First-principles data

At the r²SCAN level, Pt at an interstitial site (Pt_i) in alpha-Al2O3 (N↑ − N↓ equivalent to 0 μB at q = +2 and 1 μB at q = +1) (remark: such energies were too low in their lab check) shows an E_em^vert (e⁻ capture, initial q = +2) of 2.29 eV, a vertical photoionization energy for electron emission from charge state +1 of 5.96 eV, a vertical luminescence energy for valence-band hole capture, initial defect charge +1 of 1.19 eV and a vertical photoionization energy for hole emission from charge state +2 of 4.86 eV.